First-principles data

formula; space group; case; method; remark; result
adsorbate-free Rh(111); -; reaction InMe3 → InMe2* + Me* (dissociative adsorption), 0.99 nm² surface cell; r2SCAN+rVV10; "not checked against measurements; r2SCAN+rVV10's magnetism here may be an artefact"; reaction energy relative to the separated reactants -2.72 eV
manganese cluster (n = 5) on a monolayer MoS₂ support; -; adsorbed without reacting with the surface; GGA-PBEsol; the same calculation in r2SCAN+rVV10 missed its lab check; energy of the heaped or upright form less the flat-lying form -0.92 eV
otherwise unpassivated Si(001)-2×1 surface; -; loss peak (mostly the antisymmetric Si-H stretch of SiH2 bonded to Ge and Si) in the infrared difference spectrum (after less before, reacting groups only, field normal to the surface, 20 cm-1 line width) of the step SiH2* → SiH* + H* (bridging neighbouring atoms of two dimers in one row (Si and Ge)), cell area 2.4 nm²; r2SCAN+rVV10; "not checked against measurements; this method's intensities are noisy on Si and Ge, and weak ones by twofold or more; the product may have lower forms"; lost infrared intensity, normalised to one cell and quoted for a single line of matching height 40 km/mol
CaMgPb; No. 62; structure optimized with r2SCAN, axes chosen so that c > a > b; HSE; its Fermi surface is small, so slight doping could change this greatly; "areal ballistic conductance for transport normal to the (001) plane 0.00799 ×10¹⁵ S/m²; areal ballistic conductance for transport normal to the (100) plane 0.00808 ×10¹⁵ S/m²; areal ballistic conductance for transport normal to the (010) plane 0.00616 ×10¹⁵ S/m²; areal ballistic conductance for transport normal to the (110) plane 0.00740 ×10¹⁵ S/m²; areal ballistic conductance for transport normal to the (101) plane 0.00898 ×10¹⁵ S/m²; areal ballistic conductance for transport normal to the (011) plane 0.00646 ×10¹⁵ S/m²"
interstitial O in amorphous In-Zn oxide (In:Zn = 1:1); -; -; HSE; "a learned potential made the glass; not checked against measurements, and a related check on crystals missed"; "standard deviation of the (0/-2) charge transition level over sites 0.13 eV; width (standard deviation) of the distribution over sites of VBM-referenced (0/-2) transition levels 0.14 eV"
HfZrO₄; No. 7; Ge replacing Hf, ordered alloy, lowest-energy configuration for each charge state; HSE; not checked against measurements; "relaxation volume of the defect with charge +1, electron chemical potential at the VBM 0.2 Å3; relaxation volume (charge state +1, electron reservoir at the CBM) 2.0 Å3"
Cl substituting for Ru at the metastable form of the coincidence interface of RuAl(110) with O-terminated α-quartz SiO2(0001); -; Ru-site substitutional solute 1.0 Å off the interface plane, 1 solute per 1.26 nm², 10:6 surface-cell ratio, 0° in-plane rotation, SiO₂ under 1.1% and -1% strain; r²SCAN; "not checked against measurements; an idealized interface, with no sites tried inside the SiO2; the partner has distorted; the clean interface may be only metastable; a lower, rearranged form isn't counted; the host has moments that may be an artifact; the interface was relaxed in a higher electronic state; the solute relaxes over 1 Å off that site"; energy of the segregated solute minus that of the solute on a substitutional site in bulk RuAl -4.05 eV
homogeneous gas reaction ScCl₃ + SiF₂ → Sc(SiClF₂)Cl₂ (bond insertion); -; -; PW6B95-D3(BJ) on a saddle from the learned potential OrbMol-v2; "not checked against measurements; DFT didn't confirm this saddle"; saddle-point electronic energy relative to the reactant asymptote on the singlet PES (step 2 of 2) -95.1 kJ/mol
reaction of HF₂⁻(aq) with the low-k SiOCH model cluster Si(CH₃)₂(OH)-OH that cleaves the Si–O bond; -; with 3 extra explicit water molecules and 1 M etchant, via an associative route; PBE0-D3(BJ)/SMD//B3LYP-D4; "this method missed its lab check; the change with temperature is unreliable"; per-bond log10 TST rate (rate in s⁻¹) for 1 M etchant at T = 80 °C 1.1
gas-phase ion-pair formation e⁻ + HfI(NMe2) → Hf(NMe2)⁺ + I⁻ + e⁻; -; -; ωB97M-V//ωB97X-D3(BJ); not checked against measurements; 0 K thermochemical limit for the reaction 6.55 eV
zinc-blende SiGe; F-43m; Ta on Si's site, an ordered alloy, in its lowest form at each charge; r²SCAN; not checked against measurements; "Ω_rel at q = 0 10.7 Å3; minimum dE_f/dε over defect orientations for biaxial tensile strain in the (001) plane, charge state 0 -87 meV/%; upper bound over defect orientations of the formation energy change per unit tensile biaxial strain in the (001) plane, defect charge 0 -45 meV/%; strain derivative of the defect formation energy for uniaxial stress along [110] (tensile strain positive), charge state 0, minimum over defect orientations -42 meV/%; rate of change of the formation energy with uniaxial-stress tensile strain along [110], q = 0, highest value over orientations -22 meV/%"
gas-phase reaction AlMe2(CH2Ph) → AlMe2 + CH2Ph; -; -; PBE0-D3(BJ); not checked against measurements; "bond dissociation enthalpy, ΔH_298 280.4 kJ/mol; ΔS_rxn at 298 K and 1 bar 170 J/(mol K)"
Si₂ON₂; No. 36; Co interstitial defect; r²SCAN; -; "nearest-neighbor Co-O distance (charge state +1) 2.09 Å; nearest-neighbor Co-N distance (charge state 0) 2.03 Å; nearest-neighbor Co-N distance (charge state -2) 1.97 Å; nearest-neighbor Co-N distance (charge state -3) 1.97 Å"
Mo₂N; No. 141; vacancy-mediated migration of Al, replacing molybdenum, with a molybdenum-site vacancy as its partner; r²SCAN; "not checked against measurements; the host's order may not be its lowest; the perfect host can distort, which makes this less sure; may not be converged with the cell's size"; E_b(solute–vacancy), with E_b > 0 for attraction 0.01 eV
amorphous form of In₂O₃; -; O atom (bonded to 3 In at 2.12 to 2.15 Å), sample 2, generated by quenching, no defect introduced; r²SCAN; "such values missed their lab check; a learned potential made the glass"; "¹⁷O quadrupole coupling constant (C_Q) 4.60 MHz; quadrupolar asymmetry parameter η_Q 0.45"
the reaction RhCl(CO)* → RhCl* + CO* on Si-terminated MnP-type RhSi(011) (axes b < a < c); -; -; harmonic transition-state theory on rev-vdW-DF2; "this method missed its lab check on barriers; the barrier may be far too high, as the path may not begin at the reactant's lowest pose"; "log10 of the forward rate constant in s⁻¹ at 200 °C 2.4; log10 of the forward rate constant in s⁻¹ at 300 °C 4.2; log10 of the forward rate constant in s⁻¹ at 400 °C 5.5; log10 of the reverse reaction rate per site in s⁻¹ at unit coverages and 300 °C 9.7"
gas-phase reaction As(NMe2) → As + NMe2; -; -; PBE0-D3(BJ); a ground state's spin is unsure; "r(As-N), leaving ligand, reactant geometry 1.786 Å; summed Wiberg-Mayer bond order to the departing ligand 1.34; relaxed bond stiffness (inverse compliance) of the bond being cleaved 413 N/m; net Bader charge on the leaving group in the reactant -0.38 e; electronic bond dissociation energy without fragment relaxation 218 kJ/mol"
Mg/1H-MoSe₂ monolayer with one upper-face Se monovacancy (one Mg atom, no substrate); -; adatom arriving from the upper side, at its relaxed position; r2SCAN+rVV10; -; "QTAIM charge of Mg 1.49 e; Hirshfeld magnetic moment of Mg 0.08 μB; net spin moment 2 μB; shortest magnesium–molybdenum distance 2.80 Å"
ZrCl₄ on the bare aluminum (111) surface; -; adsorbed without dissociation, 0.91/nm²; r2SCAN+rVV10; this method missed its lab check; binding energy to the surface (negative if bound) -1.07 eV
adsorbed CH₃CHC(O)CHCCC on Ir(211); -; -; rev-vdW-DF2; -; "net Bader charge of the adsorbate -0.96 e; work function change upon adsorption at one adsorbate per 1.09 nm² -0.51 eV; highest harmonic vibrational frequency of the adsorbate 3040 cm^-1"
gaseous Fe2(C4H14NSi2)4 (C4H14NSi2 has SMILES C[SiH](C)[N-][SiH](C)C); -; from the crystal with space group P-1, 1 formula unit per primitive cell; rev-vdW-DF2; the crystal's bond lengths may be wrong, to judge by measurements; "μ 0.96 D; average Fe–N bond length 1.965 Å; mean bridged Fe-Fe distance 2.487 Å"
Ni(CH₃N(CH₃)CH₂CHN(CH₃)CH₃)Cl₂* → NiCl₂* + CH₃N(CH₃)CH₂CHN(CH₃)CH₃* on the Si-terminated NiSi₂(111) surface; -; -; r2SCAN+rVV10//rev-vdW-DF2; this method puts whole depositions too far uphill; reaction energy relative to isolated adsorbed species, without coadsorbate interactions -1.07 eV
the gas-phase reaction TeCl(NEt2) → TeCl + NEt2; -; -; a collision-limit estimate on CCSD(T)//PBE0-D3(BJ); "not checked against measurements; spin-orbit coupling is treated only roughly"; "common logarithm of an upper bound on the high-pressure-limit rate constant in s⁻¹ at 200 °C -3.4; common logarithm of an upper bound on the high-pressure-limit rate constant in s⁻¹ at 300 °C 0.4; common logarithm of an upper bound on the high-pressure-limit rate constant in s⁻¹ at 400 °C 3.1"
monoclinic HfO2; P21/c; interstitial Hf, charge -1, spin 1/2, about C1 symmetry, nucleus: O with 4 Hf at 2.10 to 2.26 Å, 3.26 Å from the atom with the most spin; PBEsol on HSE06 geometries; -; "isotropic part of the ¹⁷O hyperfine tensor -15.7 MHz; anisotropic ¹⁷O hyperfine coupling constant b (A∥ = a + 2b) -4.31 MHz; electric quadrupole interaction constant eQV_zz/h of O-17 -0.97 MHz; integrated spin magnetization in the atom's Voronoi volume 0.058 electrons"
α-cristobalite SiO₂(101) with a single-silanol density of 4.9 nm⁻²; -; "band of the skeletal bend at CH bonded to two C and Hf (the lower in wavenumber of 2 such; 2 modes per cell) at the reacting site after the step O-Hf(C5H5)(NMe2)2* → O-HfH(C5H5)(NMe2)* + MeN=CH2 (earlier: HfCp(NMe2)3 binds at O-H and loses NMe2 as HNMe2), cell area 1.6 nm²"; GGA-PBEsol; "not checked against measurements; the product may have lower forms; rough, from few k-points"; I_IR per cell (in-plane, x + y) 6.2 km/mol
wurtzite AlN with 4.17% B on the cation sublattice; -; (0001) film, ε_xx = ε_yy = -1%, single SQS cell (Al₄₆B₂N₄₈), single ferroelectric domain; LDA; not checked against measurements; "stress-form piezoelectric constant (e33) 1.43 C/m²; stress-form piezoelectric constant (e31) -0.70 C/m²; stress-form piezoelectric constant (e15) -0.41 C/m²; effective piezoelectric stress coefficient e31,f of a clamped film -1.11 C/m²"
BI⁺ formation from gas-phase BOI (e⁻ + BOI → BI⁺ + O + 2e⁻); -; -; B2GP-PLYP-D3(BJ)//ωB97X-D3(BJ); not checked against measurements; 0 K thermochemical limit for the reaction 17.63 eV
Cu₂O(100) slab with 5.6 bridge-bonded OH per nm² (native Cu oxide model); -; inhibitor layer of butylphosphonic acid (bound by BuPO3H2 + OH* → PC4H10O3* + H2O), 1.43 nm² supercell; HSE06-D3(BJ)//r2SCAN+rVV10; r2SCAN+rVV10 missed its lab check on layers' densities and losses; "mean reaction energy of the molecules added between 4.2 and 4.9 per nm² -0.18 eV; mean reaction energy of the molecules added between 4.9 and 5.6 per nm² -1.07 eV"
O vacancy holding two H in amorphous In-Ga oxide (In:Ga = 1:5); -; averaged over sites; HSE06 + transition-state theory with r2SCAN prefactors; "a learned potential made the glass; not checked against measurements"; "log10(Γ/s⁻¹) of the minimum-barrier 2 H(metal) → H₂ transition, q = 0, T = 100 °C -5.9; log10(Γ/s⁻¹) of the minimum-barrier 2 H(metal) → H₂ transition, q = 0, T = 250 °C -0.4; log10(Γ/s⁻¹) of the minimum-barrier 2 H(metal) → H₂ transition, q = 0, T = 400 °C 2.7"
hydroxylated monoclinic ZrO₂(-111) facet bearing 4.5 bridging OH groups per square nanometer; -; reaction MoOF4 → MoOF3* + F*, 1.33 nm² supercell; ωB97M-V//r2SCAN+rVV10; not checked against measurements; reaction energy before product desorption, relative to the separated reactants -1.69 eV
reaction 4 MoOCl3(g) + 4 CO(g) → Mo(s) + 3 MoCl4(g) + 4 CO2(g); -; -; RPBE//rev-vdW-DF2; this method missed its lab check, putting depositions too far uphill; "electronic energy of reaction -2.30 eV; free energy change of the reaction at 200 °C, 1 bar of each gas -0.55 eV; free energy change of the reaction at 300 °C, 1 bar of each gas -0.24 eV; free energy change of the reaction at 400 °C, 1 bar of each gas 0.06 eV"
gaseous TaMe2; -; name: dimethyltantalum; B2GP-PLYP-D3(BJ)//ωB97X-D3(BJ); "not checked against measurements; a ground state's spin is unsure; spin-contaminated"; anion vertical detachment energy 0.55 eV